Simulation summary

Formula & Case & Method & Remark & C_Q(¹⁷O) [MHz] \\
\hline
amorphous InGaZnO4 (cooled at 3 K/ps) & O atom (bonded to 1 In, 1 Ga and 1 Zn at 1.87 to 2.10 Å), defect-free, quenched sample 8 & r2SCAN with semicore states & such values missed their lab check; a learned potential made the glass & -4.64 \\